First-principles data

Within r2SCAN (our DFT code, k points: 12), oxygen on a monolayer of Re on Ir on Pd(111) at -4.9% strain (remark: may be unconverged) is found to have a ΔWF at 1/4 ML coverage of 0.01 eV. O on Re/Cu/Re(0001) (ε = -3%) was studied in PET-MAD (a learned potential), where its ΔE_ads(O, θ = 1/4 ML) equals -5.00 eV, its oxygen adsorption energy for the coverage step from 1/4 to 1/2 ML equals -4.29 eV, its O adsorption energy (θ = 1/2 → 1 ML) equals -4.03 eV and its perpendicular O vibrational frequency at 1/4 ML equals 557 cm-1. Al(CH3) insertion into H3Si-F was studied in MP2 (Psi4), where its binding energy Eb of the complex equals 7.91 kJ mol⁻¹, its insertion TS energy relative to isolated reactants equals 34.85 kJ mol⁻¹ and its energy change of the reaction equals -175.75 kJ mol⁻¹. the O–Si(IV)–O hopping pathway for phosphorus at the interface between Si(110) and SiO2 at an applied strain of +2.4% (structure C, around site 5, Si–O–Si bridges of 129° and 154°) was studied in HSE06 (VASP, on relaxed structures, force limit: 0.02), where its formation energy with respect to the atom in crystalline silicon equals 2.95 eV and its hop reaction energy (EFS − EIS) equals -0.499 eV. the Ru(10-14) GB with one S_Ru at the expanded site and another at the compressed site was studied in LDA (CP2K, on a learned potential's structure), where its specific grain boundary resistance equals 0.7877 fΩ m². Within r2SCAN (VASP, relaxed), B substituting for Si in plane 3 (site 1, 4 Si neighbors) at the a-Ti0.50Si0.50/Si interface, sample 9 is found to have an energy change on segregation from the bulk of -1.06 eV, an electron barrier height shift of 0.311 eV and an extra volume due to the impurity atom of -12.4 Å³. a Σ3(111) CSL boundary in Mo hosting oxygen in interstitial void no. 3 was studied in r2SCAN (our DFT code, on a learned potential's structure), where its specific grain boundary resistance equals 1.297 fΩ m². Within r2SCAN (VASP, relaxed), Sn-doped a-Ti0.50Si0.50/Si contact sample 15 (dopant on Si site 4, layer 2, coordination: 1 Ti + 4 Si) is found to have an energy change on segregation from the bulk of -0.217 eV, an electron barrier height shift of -0.033 eV and an extra volume due to the impurity atom of 8.93 Å³.